We ran DFT-PBE on CdPbSeTe (R3m) and found that its calculated ε(lowest unoccupied) − ε(highest occupied) is 0.168 eV. We ran HSE06@PBE on oxygen-site nitrogen (N(O)) (next to 1 Si) in Sn₂HfSiO₈ (Cmmm) (substituted fraction x = 1/16) and found that its calculated ε(lowest unoccupied) − ε(highest occupied) is 3.008 eV, its net magnetic moment of the simulation cell (spin only) is 1 Bohr magnetons and its max. atomic spin moment ms is 0.292 Bohr magnetons. When a neutral vacant oxygen site (Va(O)) (site 3 of 3) in ZnCd₅O₆ (P-3m1) (supercell of 36 atoms) is calculated with DFT (LDA), the calculated ε(lowest unoccupied) − ε(highest occupied) is 0.000 eV. We ran DFT-PBEsol on a neutral Fe vacancy in La2FeAlO6 (R-3) (40-atom cell) (remark: doubtful) and found that its calculated ε(lowest unoccupied) − ε(highest occupied) is 0.000 eV. We ran HSE06@PBE on a neutral sulfur-on-tungsten antisite defect (S(W)) (site 2 of 2) in MoW₃S₈ (P-6m2) (supercell of 48 atoms) and found that its calculated ε(lowest unoccupied) − ε(highest occupied) is 0.502 eV. We ran hybrid DFT (HSE06) on a neutral vacant tellurium site (Va(Te)) (site 1 of 3) in MoWSTe₃ (P3m1) (+2.4% biaxial epitaxial strain on (0001) (ordered-phase indexing), 24-atom simulation cell) and found that its calculated ε(lowest unoccupied) − ε(highest occupied) is 0.084 eV. We ran DFT (LDA) on molybdenum-site bismuth (Bi(Mo)) (next to 2 S and 4 Se) in MoSSe (Cm) (substituted fraction x = 1/8) and found that its calculated ε(lowest unoccupied) − ε(highest occupied) is 0.000 eV. We ran DFT (r2SCAN) on arsenic-site phosphorus (P(As)) in NbAs (I4₁md) (substituted fraction x = 1/18) and found that its calculated ε(lowest unoccupied) − ε(highest occupied) is 0.000 eV. When antimony-site selenium (Se(Sb)) (next to 4 Ga) in AlGa₂AsSb₂ (C2) (substituted fraction x = 1/10) is calculated with PBE+D3, the calculated ε(lowest unoccupied) − ε(highest occupied) is 0.000 eV. When selenium-site arsenic (As(Se)) (site 3 of 3) in MoW₃Se₆Te₂ (Pmm2) (substituted fraction x = 1/12) is calculated with B3LYP, the calculated ε(lowest unoccupied) − ε(highest occupied) is 0.000 eV. When the neutral hydrogen interstitial (Hᵢ) in Te-I (supercell of 27 atoms) is calculated with PBEsol+D3(BJ), the calculated ε(lowest unoccupied) − ε(highest occupied) is 0.000 eV. We ran hybrid DFT (HSE06) on a neutral vacant tin site (Va(Sn)) (site 1 of 2) in LiSbSn₂O₆ (R3) (supercell of 30 atoms) (remark: doubtful: the step to a band edge, which was taken from another method's bands, may not hold here) and found that its calculated ε(lowest unoccupied) − ε(highest occupied) is 0.000 eV. When silicon-site antimony (Sb(Si)) (site 7 of 13) in GeSi₁₃ (R3m) (7.69% Sb-doped) is calculated with GFN1-xTB (tight binding), the calculated ε(lowest unoccupied) − ε(highest occupied) is 0.000 eV. When iron-site manganese (Mn(Fe)) in Ga₃Fe (P4₂/mnm) (25% Mn-doped) is calculated with DFT-PBEsol, the calculated ε(lowest unoccupied) − ε(highest occupied) is 0.000 eV. We ran DFT (r2SCAN) on Ba₃NBi (Pm-3m) and found that its calculated ε(lowest unoccupied) − ε(highest occupied) is 0.000 eV. We ran DFT-PBEsol on a neutral Sb vacancy (site 3 of 4) in InGa5As2Sb4 (P1) (24-atom cell) and found that its calculated ε(lowest unoccupied) − ε(highest occupied) is 0.000 eV. We ran WC on phosphorus-site silicon (Si(P)) (next to 3 Ga and 1 In) in GaInPAs (P3m1) (12.5% Si-doped) and found that its calculated ε(lowest unoccupied) − ε(highest occupied) is 0.000 eV. When antimony-site tellurium (Te(Sb)) (site 1 of 5) in AlGa₄Sb₅ (Cm) (substituted fraction x = 1/15) is calculated with PBE+D3(BJ), the calculated ε(lowest unoccupied) − ε(highest occupied) is 0.000 eV. When P substituting for S in NbSeSBr2 (C2/m) (1 in 6) is calculated with HSE06@PBE, the calculated ε(lowest unoccupied) − ε(highest occupied) is 0.983 eV, the net magnetic moment of the simulation cell (spin only) is 1 Bohr magnetons and the max. atomic spin moment ms is 0.302 Bohr magnetons. When tantalum-site niobium (Nb(Ta)) in TaAs₂ (C2/m) (16.7% Nb-doped) is calculated with hybrid DFT (HSE06), the calculated ε(lowest unoccupied) − ε(highest occupied) is 0.000 eV. When Bi₃SbSTe₅ (P1) is calculated with PBE+D3, the calculated ε(lowest unoccupied) − ε(highest occupied) is 0.130 eV. We ran rSCAN on ruthenium-site cobalt (Co(Ru)) in marcasite-type RuSb₂ (substituted fraction x = 1/8) and found that its calculated ε(lowest unoccupied) − ε(highest occupied) is 0.128 eV. We ran rev-vdW-DF2 on a neutral tin-on-sulfur antisite defect (Sn(S)) (next to 3 Sn) in PtSnS₂Se₂ (P3m1) (supercell of 24 atoms) and found that its calculated ε(lowest unoccupied) − ε(highest occupied) is 0.000 eV. When the neutral carbon self-interstitial (Cᵢ) in Si₅C₃ (P-43m) (supercell of 32 atoms) is calculated with AM05, the calculated ε(lowest unoccupied) − ε(highest occupied) is 0.000 eV.